DFT results

KCuFeCl₅ in C2/c, no. 15 | r2SCAN+U+rVV10 | net magnetic moment 0.62 μB/atom
NbCr₃Ga₂C₂ in P3m1, no. 156 | r2SCAN meta-GGA | net magnetic moment 0.19 μB/atom
Fe₆NiGe₆ in Immm, no. 71 | r2SCAN meta-GGA | net magnetic moment 0.00 μB/atom
Yb₅Si₄ in Pnma, no. 62 | r2SCAN meta-GGA | net magnetic moment 0.22 μB/atom
Ni₄(PO₄)₃ in I-42d, no. 122 | r2SCAN+U | net magnetic moment 0.37 μB/atom
PuZnPN in R-3m | r2SCAN meta-GGA | net magnetic moment 1.00 μB/atom
La₃PuO₆Cl₃ in P2₁, no. 4 | r2SCAN+U | net magnetic moment 0.15 μB/atom
CsAgScCl₆ in C2, no. 5 | r2SCAN+rVV10 | net magnetic moment 0.11 μB/atom
Ba12SrAg6 in Im-3 | r2SCAN meta-GGA | net magnetic moment 0.04 μB/atom
MnCoPtGa in F-43m, no. 216 | r2SCAN meta-GGA | net magnetic moment 1.28 μB/atom
FeCo₂Pt₃ in Cmmm, no. 65 | r2SCAN meta-GGA | net magnetic moment 1.44 μB/atom
Ba₄Sr₃Ca₂ in C2/m, no. 12 | r2SCAN meta-GGA | net magnetic moment 0.01 μB/atom
CuPuF5 in C2/c | r2SCAN meta-GGA | net magnetic moment 0.57 μB/atom
Rb₃PuSb₂Te₆ in C2/m, no. 12 | r2SCAN+rVV10 | net magnetic moment 0.00 μB/atom
CaLa₅In₃ in P-62m, no. 189 | r2SCAN meta-GGA | net magnetic moment 0.22 μB/atom
BaAg₂CuF₆ in P2₁/c, no. 14 | r2SCAN meta-GGA | net magnetic moment 0.10 μB/atom
MgGaMoO₄ in Imma, no. 74 | r2SCAN+U | net magnetic moment 0.00 μB/atom
FeC₄PH₁₂Br₄ in F-43m, no. 216 | r2SCAN+rVV10 | net magnetic moment 0.00 μB/atom
YBi₂MnO₆ in P1, no. 1 | r2SCAN+U | net magnetic moment 0.40 μB/atom
CrZnAl₂ in P4/mmm, no. 123 | r2SCAN meta-GGA | net magnetic moment 0.73 μB/atom
CeGaO₃ in Pnma, no. 62 | r2SCAN+U | net magnetic moment 0.20 μB/atom
C₃₂H₃₂ClN₄O₄Ru₂ in I-4, no. 82 | r2SCAN+rVV10 | net magnetic moment 0.00 μB/atom
Gd₇Rh₃ in P6₃mc, no. 186 | r2SCAN meta-GGA | net magnetic moment 5.36 μB/atom
Ti2FeNiIr2Ga2 in P-4m2 | r2SCAN meta-GGA | net magnetic moment 0.00 μB/atom